DFT results

Calculations on a (0 1 2) slab of triclinic BiAg2SrF8 in P-1, triclinic (top layer F, then F, F and F) with r2SCAN yield an E_vac − EF of 6.29 eV. With r2SCAN, we obtain for the (010) surface of FeAl2 in Fddd (ending in Al over Fe) an E_vac − EF of 4.74 eV. Calculations on the (101) surface of LaRuGe3 in I4mm (ending in Ge over Ge and Ru) with r2SCAN yield an E_vac − EF of 4.81 eV. With r2SCAN, we obtain for a (1 0 0) slab of tetragonal Pt8Mn in I4/mmm, tetragonal (top layer MnPt2, then 3 Pt) an E_vac − EF of 4.68 eV. Calculations on a (1 0 1) slab of orthorhombic Cu2Lu in Imma, orthorhombic (top layer 2 Cu, then Lu) with r2SCAN yield an E_vac − EF of 4.30 eV. Calculations on a (1 0 1) slab of tetragonal Cu2Bi2O2TeSe in P4mm, tetragonal (top layer Bi, then O) with r2SCAN yield an E_vac − EF of 3.57 eV. With r2SCAN, we obtain for a (11-21) slab of hexagonal Rh3YB2 in P6/mmm, hexagonal (top layer a half-occupied layer of Rh, then YRh2B2) an E_vac − EF of 4.20 eV. Calculations on the (010) surface of Ir2AuZn3 in Cmmm (ending in Ir over Zn) with r2SCAN yield an E_vac − EF of 5.04 eV.